Simulation summary

orthorhombic NaTa3N5 in Cmcm, No. 63, (010) facet by DFT-r2SCAN -> electron work function 2.04 eV
orthorhombic Hf8Ni4N in Imma, No. 74, (010) facet, non-spin-polarized by DFT-r2SCAN -> electron work function 3.78 eV
orthorhombic TiNiSi in Pnma, (112) surface, no spin by DFT-r2SCAN -> electron work function 4.48 eV
orthorhombic Sr3Bi2O in Cmcm, No. 63, (110) facet by r2SCAN+rVV10 -> electron work function 3.70 eV
hexagonal WSi2 in P6222, (10-12) surface by DFT-r2SCAN -> electron work function 4.78 eV [experimental value: WSi2 (I4/mmm): work function = 4.62 eV]
orthorhombic LaNi5Ge2 in Immm, No. 71, (123) facet, non-spin-polarized by DFT-r2SCAN -> electron work function 3.78 eV
rhombohedral Ta4Ru in R-3m, No. 166, (01-12) facet by DFT-r2SCAN -> electron work function 3.72 eV
trigonal LiSc3Ru2 in P-3m1, No. 164, (10-12) facet by DFT-r2SCAN -> electron work function 3.75 eV